Calculated properties

crystal  system  method  remark  result
polar Pca2_1 ZrO2(001) slab between two CoAl(110) electrodes held at the same potential  8 cation planes thick, CsCl-type CoAl strained to fit the film, abrupt single-domain model, polarization counted from cubic fluorite, at the interface that the polarization points toward  r2SCAN+rVV10  not checked against measurements; the electrode is strained by up to 6.5%; the film reconstructed here  areal density of contacts from the film's O to the electrode's Al 2.5 per nm²; shortest length of contacts from the film's O to the electrode's Al 1.92 Å; mean length of contacts from the film's O to the electrode's Al 1.92 Å; areal density of contacts from the film's O to the electrode's Co 5.0 per nm²; shortest length of contacts from the film's O to the electrode's Co 2.02 Å; mean length of contacts from the film's O to the electrode's Co 2.03 Å
a shorted capacitor of polar (Pca21) ZrO2 (001) between IrAl(110) electrodes  8 cation planes thick, CsCl-type IrAl strained to fit the film, abrupt single-domain model, polarization counted from cubic fluorite, at the interface that the polarization points away from  r2SCAN+rVV10  not checked against measurements; the film reconstructed here  areal density of contacts from the film's O to the electrode's Al 8.8 per nm²; shortest length of contacts from the film's O to the electrode's Al 1.74 Å; mean length of contacts from the film's O to the electrode's Al 1.85 Å; areal density of contacts from the film's O to the electrode's Ir 6.3 per nm²; shortest length of contacts from the film's O to the electrode's Ir 2.05 Å; mean length of contacts from the film's O to the electrode's Ir 2.15 Å
short-circuited Al(111)/wurtzite ZnO(0001)/Al(111) capacitor  8 cation planes thick, fcc Al strained to fit the film, single domain, at the interface that the polarization points away from  r2SCAN+rVV10  not checked against measurements; an electrode reconstructed; an interface reacted  areal density of contacts from the film's O to the electrode's Al 33.3 per nm²; shortest length of contacts from the film's O to the electrode's Al 1.79 Å; mean length of contacts from the film's O to the electrode's Al 1.81 Å; areal density of contacts from the film's Zn to the electrode's Al 11.1 per nm²; shortest length of contacts from the film's Zn to the electrode's Al 2.49 Å; mean length of contacts from the film's Zn to the electrode's Al 2.51 Å
ferroelectric o-phase (Pca21) Hf0.5Zr0.5O2 (001) layer between two grounded Al (111) contacts  8 cation planes thick, ordered alloy, fcc Al strained to fit the film, abrupt single-domain model, polarization counted from cubic fluorite, at the interface that the polarization points toward  r2SCAN+rVV10  not checked against measurements; the electrode is strained by up to 6.9%  areal density of contacts from the film's O to the electrode's Al 7.6 per nm²; shortest length of contacts from the film's O to the electrode's Al 1.88 Å; mean length of contacts from the film's O to the electrode's Al 1.89 Å; areal density of contacts from the film's Hf to the electrode's Al 15.1 per nm²; shortest length of contacts from the film's Hf to the electrode's Al 2.95 Å; mean length of contacts from the film's Hf to the electrode's Al 3.10 Å
polar Pca2_1 Hf0.5Zr0.5O2(001) slab between two CoAl(110) electrodes held at the same potential  8 cation planes thick, ordered alloy, CsCl-type CoAl strained to fit the film, abrupt single-domain model, polarization counted from cubic fluorite, at the interface that the polarization points away from  r2SCAN+rVV10  not checked against measurements; the electrode is strained by up to 6.9%  areal density of contacts from the film's O to the electrode's Al 10.1 per nm²; shortest length of contacts from the film's O to the electrode's Al 1.85 Å; mean length of contacts from the film's O to the electrode's Al 1.92 Å; areal density of contacts from the film's O to the electrode's Co 7.6 per nm²; shortest length of contacts from the film's O to the electrode's Co 1.93 Å; mean length of contacts from the film's O to the electrode's Co 1.98 Å
polar Pca2_1 HfO2(001) slab between two IrAl(110) electrodes held at the same potential  8 cation planes thick, CsCl-type IrAl strained to fit the film, abrupt single-domain model, polarization counted from cubic fluorite, at the interface that the polarization points toward  r2SCAN+rVV10  not checked against measurements  areal density of contacts from the film's O to the electrode's Al 3.8 per nm²; shortest length of contacts from the film's O to the electrode's Al 1.82 Å; mean length of contacts from the film's O to the electrode's Al 1.89 Å; areal density of contacts from the film's O to the electrode's Ir 2.5 per nm²; shortest length of contacts from the film's O to the electrode's Ir 2.11 Å; mean length of contacts from the film's O to the electrode's Ir 2.16 Å
polar Pca2_1 Hf0.5Zr0.5O2(001) slab between two RhAl(110) electrodes held at the same potential  8 cation planes thick, ordered alloy, CsCl-type RhAl strained to fit the film, abrupt single-domain model, polarization counted from cubic fluorite, at the interface that the polarization points toward  r2SCAN+rVV10  not checked against measurements  areal density of contacts from the film's O to the electrode's Al 3.8 per nm²; shortest length of contacts from the film's O to the electrode's Al 1.83 Å; mean length of contacts from the film's O to the electrode's Al 1.91 Å; areal density of contacts from the film's O to the electrode's Rh 2.5 per nm²; shortest length of contacts from the film's O to the electrode's Rh 2.16 Å; mean length of contacts from the film's O to the electrode's Rh 2.20 Å